Calculated properties

At the hybrid DFT (HSE06) level, cubic In₃Sb (space group Fm3̄m) shows a computed energy band gap of 0.00 eV.
According to PET-OMat-S (machine-learned potential), monoclinic LaYNb₂O₈ (space group P2) has a volume of 13.4 Å³ per atom.
At the DFT-PBE level, tetragonal Pb₆SnSe₇ (space group I4/mmm) shows a unit-cell edge length a of 4.382 Å, a unit-cell parameter c of 43.38 Å, a ρ_calc of 7.634 g/cm^3, a mean NN distance of 3.080 Å, a shortest Se nearest-neighbour distance of 3.036 Å and a first-shell Se bond distance (max.) of 3.142 Å.
At the DFT (r2SCAN) level, B2 MnNi (space group Pm3̄m) shows a DOS within ~0.2 eV of E_F of 0.495 states/eV per atom, an average Fermi velocity of 4.804 10⁵ m/s, a spin polarisation near the Fermi level of -38.50 % and a maximum atom-resolved spin moment of 3.835 μB.
According to DFT-PBE, rhombohedral CdHfP₂ (space group R3m) (external pressure of 1 GPa) has a unit-cell edge length a of 4.251 Å, a unit-cell parameter c of 19.45 Å, a ρ_calc of 5.773 g/cm^3, a mean NN distance of 2.477 Å and a ⟨d_NN⟩ (Cd site, 4-fold coordination) of 2.581 Å.
According to MACE-MPA-0 (machine-learned potential), NaCa2LaTi4O12 (space group P-42m) (+0.8% biaxial strain in the (100) plane) has a volume of 11.8 Å³ per atom.
At the revPBE level, an ultrathin sheet of ZrSnSe₄ (-0.75% in-plane biaxial strain) shows an E_vac − E_F of 5.78 eV.
According to MACE-MPA-0 (machine-learned potential), HfNb (space group C2/m) has a formation energy per atom of 0.04 eV/atom.
According to vdW-DF-C09, tetragonal TaSe₄ (space group P4/mcc) has a formation energy per atom of -0.53 eV/atom.
At the MACE-MPA-0 (machine-learned potential) level, tetragonal BaCaTi₂O₆ (space group P4mm) ((001) plane strained biaxially by +2%, remaining dimensions unchanged) shows a strain energy per atom of 10.63 meV per atom and an avg. in-plane stress (+ = tension) of 6.240 GPa.
According to DFT-PBE, orthorhombic CrCl₂ (space group Pnn2) has a maximum atom-resolved spin moment of 3.880 μB. As measured, CrCl2 (distorted rutile, Pnnm) has an ordered moment of 3.86 μB (for Cr).
According to DFT (LDA), Pb2TiSnO6 (space group Pmm2) has a computed direct gap E_g,dir of 1.938 eV.
At the LAK level, tetragonal HfSnO₄ (space group P4̄m2) (remark: doubtful: it includes the strain energy of another functional's geometry) shows a formation energy per atom of -2.87 eV/atom.
According to DFT (LDA), trigonal Ni₂CuSn (space group P3m1) has a DOS within ~0.4 eV of E_F of 0.583 states/eV per atom.
At the HSE06@PBE level, orthorhombic Ga₆NP₅ (space group C222) (+2.4% (001) biaxial strain) shows a computed direct gap E_g,dir of 1.272 eV.
At the DFT-PBEsol level, trigonal CSi₇ (space group P3m1) (external pressure of 1.5 GPa) shows a volume of 17.2 Å³ per atom.
At the SevenNet-l3i5 (machine-learned potential) level, tetragonal Sn₂ZrPbO₆ (space group P4/mmm) shows a K_0 of 139 GPa.
At the DFT (r2SCAN) level, trigonal Mg₂ZnO₃ (space group P3̄m1) shows a volume of 9.4 Å³ per atom.
According to DFT-PBE, hexagonal Ti₂Cr₃AuGa₃ (space group P6₃/mcm) has a maximum atom-resolved spin moment of 2.900 μB.
At the DFT-PBE level, rhombohedral BiFeO₃ (space group R3m) shows a DOS within ~0.2 eV of E_F of 0.500 states/eV per atom, a spin polarisation near the Fermi level of -56.67 % and a maximum atom-resolved spin moment of 2.960 μB. As measured, BiFeO3 (R3c) has an ordered moment of 3.8 μB (for Fe, approximate).
According to SevenNet-0 (machine-learned potential), monoclinic Fe₄B₃ (space group C2/c) (remark: without LO-TO splitting) has an ω_max(Γ) of 752 cm-1.
According to MACE-MPA-0+D3(BJ) (machine-learned potential), BaTi2SnO6 (space group P4/mmm) (remark: without LO-TO splitting) has an ω_max(Γ) of 670 cm-1.
At the DFT (r2SCAN) level, monoclinic PdPt₂NiSi₄ (space group Pm) (external pressure of 8 GPa) shows a unit-cell edge length a of 5.390 Å, a lattice constant b of 3.463 Å, a unit-cell parameter c of 5.870 Å, a ρ_calc of 10.12 g/cm^3, a mean NN distance of 2.350 Å and a shortest Pt nearest-neighbour distance of 2.386 Å.
At the revPBE level, tetragonal CsAgO (space group I4/mmm) (initially I4/m) (remark: doubtful: it includes the strain energy of another functional's geometry) shows a ΔE relative to I4/mmm of -0.23 meV per atom.